First-principles data

PBEsol ΔSCF on r²SCAN geometries predicts that the Al$_{Zn}$–Na$_{Zn}$ complex in zinc-blende ZnS [F$\bar{4}$3m] (charge 0, atom: Na with 4 S at 2.54 to 2.58 Å, part of the defect) (remark: such values missed their lab check, which had only other elements) has a core-level Na 1s binding-energy shift (relative to Na on Zn's site at charge -1) of 0.45 eV.